Computed values

Task: estimate the r2SCAN+rVV10 result for BaSr5GaBiO2 [P4/mmm] (remark: doubtful: the cell and its end members may not have kept one structure).
Answer: energy of mixing from Ba6GaBiO2 and Sr6GaBiO2 in the P4/mmm structure 15.91 meV/atom